formula & space group & functional & magnetic moment [μB/atom] \\
\hline
La3Mn2N6 & I4/mmm & DFT-PBEsol & 0.00 \\
BaNi$_3$Ta$_5$ & Pbcm, no. 57 & DFT (r2SCAN) & 0.00 \\